DFT results

CoPS4, freestanding sheet by HSE03 -> ionization energy 6.4 eV
Hf4ZrSe10, sheet, +4.8% biaxial strain in its plane by DFT-LDA -> ionization energy 6.2 eV
ordered Cd0.5Zn0.5Cl2, freestanding sheet by LDA+U -> ionization energy 7.9 eV
NbS2Cl2, freestanding sheet, in the NbS2Br2 lattice by r²SCAN -> ionization energy 6.0 eV
GaTe, sheet, -1% biaxial strain in its plane by rSCAN -> ionization energy 5.6 eV
SnBiSbTe4, sheet, +3% uniaxial strain in its plane, at right angles to a shortest lattice vector by LAK (remark: doubtful) -> ionization energy 5.0 eV
GeBi2Te4, freestanding sheet by HSE06@PBE -> ionization energy 5.3 eV
TiCl3, sheet by GGA-PBE -> ionization energy 5.2 eV